Calculated properties

compound & symmetry & case & theory & result \\
\hline
Fe$_{2}$AlSi$_{2}$ & P$\bar{3}$m1 & - & r2SCAN+rVV10 & ΔE$_{f}$ -0.12 eV/atom \\
SrSn$_{5}$Te$_{6}$ & C2/m & - & PBEsol & ΔE$_{f}$ -0.51 eV/atom \\
ZrSn2S6 & R-3 & on the lattice of ZrSn2Se6 & HSE06+D3(BJ) & theoretical band gap 1.25 eV \\
PGaSO6 & P312 & - & r2SCAN & mass density 4.427 g/cm3; average nearest-neighbor distance 1.764 angstrom; a-axis lattice constant 4.765 angstrom; lattice parameter c 4.365 angstrom; ⟨d⟩ from the P site to its 6 NNs 2.114 angstrom \\